Calculated properties

Formula	Symmetry	Functional	Elastic Debye temperature [K]
NaCaTeI	R3m	DFT (PBEsol)	177.3
Ta2Nb	I4/mmm	DFT (PBEsol)	261.4
Sc3Se2P2	C2/m	DFT (PBEsol)	336.0
KGaF3	P-1	vdW-DF2	242.2